GGA-PBEsol run on D019 MoCo3, point defect W_{Mo}, 1/6 substitution finished: substitution energy = -0.11 eV
TM run on KCuSe (P63/mmc) finished: theoretical widest gap near the Fermi level = 0.331 eV, theoretical gap between filled and empty levels = 0.331 eV
GGA-PBEsol run on Hf7ZrSi2C4 (Cm) finished: energy of formation = -0.86 eV/atom
BEEF-vdW run on TaB2 (tantalum diboride) (I4_1/amd), (100) facet, thickness t = 6.4 Å finished: density of states within about 0.2 eV of the Fermi level = 0.211 states/eV per atom
PET-MAD-S 1.6 (machine-learned potential) run on CaHfN2 (R-3m) finished: energy of formation = -1.85 eV/atom
HISS run on NbMnIrAl (F-43m) (remark: doubtful) finished: theoretical smallest direct gap = 1.359 eV
r²SCAN run on PtCu6Zn (P4/mmm), point defect Zn_{Cu} (q = 0) (site 1 of 2), 32-atom supercell, elemental reference states finished: defect formation energy = -0.30 eV
GGA-PBEsol run on FeF2 (C2/m) (remark: not the ground state) finished: net moment = 1.33 μB/atom; vs experiment: FeF2 (amorphous): saturation moment per atom = 1.3 μB (film, approximate; saturated at high field, below 21 K, magnetization)
HSE run on MoAs2 (molybdenum diarsenide) (C2/m), (110) facet, thickness t = 9.1 Å finished: work function = 4.73 eV
GGA-PBEsol run on CsMnVCl6 (P312), neutral O interstitial, 27-atom cell finished: density of states within about 0.4 eV of the Fermi level = 0.539 states/eV per atom, spin polarisation near the Fermi level = 100 %, net spin moment of the cell = 19 μB, largest spin moment on one atom = 4.312 μB
GGA-PBEsol run on SrPdGa4 (Cmcm) finished: energy of formation = -0.51 eV/atom
r²SCAN run on Sr2MnFeO6 (P4/mmm), point defect Mn_{Fe} (q = 0), calculated in a cell of 40 atoms finished: spin polarisation near the Fermi level = 30.56 %, net spin moment of the cell = 27.01 μB, largest spin moment on one atom = 3.272 μB